When a freestanding (110)-oriented monoclinic Hf0.5Zr0.5O2 (P21/c) thin film with a thickness of 8 cation layers (Hf and Zr in alternate planes, with 3 HCl taken up on each face per 38 Å² cell) is calculated with one-shot HSE06 on r2SCAN+rVV10 orbitals and geometries (remark: not checked against measurements), the surface formation energy (mean of both faces, relative to the crystal and free HCl at 0 K) is -0.1 J m⁻², the energy measured from the monoclinic (P21/c) bulk and a reservoir of free HCl at 0 K is -42.0 meV per cation, the bulk energy difference ΔE, parent phase minus monoclinic (P21/c) phase is 0.1 meV per cation and the adsorption energy per HCl relative to the bare film (negative if favorable) is -1.259 eV.
We ran LDA on r2SCAN+rVV10 geometries on the 6-cation-layer unsupported (010) slab of polar Pmn2_1 HfO2 (indexed on a 3.4 × 5.1 × 3.8 Å cell, with 2 H2O taken up on each face per 26 Å² cell) (remark: the same calculation in r2SCAN+rVV10 missed its lab check) and found that its surface formation energy (mean of both faces, relative to the crystal and free H2O at 0 K) is -0.4 J m⁻² and its adsorption energy per H2O relative to the bare film (negative if favorable) is -1.341 eV.
We ran r2SCAN on r2SCAN+rVV10 geometries on an isolated slab with 6 metal-atom layers built from bulk ferroelectric Pca21 ZrO2 in the (010) orientation (polar axis c, at -1.5% biaxial strain, bare) (remark: not checked against measurements; it may have no barrier to the lower form; only metastable) and found that its surface formation energy (mean of both faces, relative to the equally strained crystal) is 1.9 J m⁻², its E_rel (ref. bulk m-phase, P21/c, at zero strain) is 597.0 meV per cation and its abs(E_vac(top face) − E_vac(bottom face)) is 0.00 eV.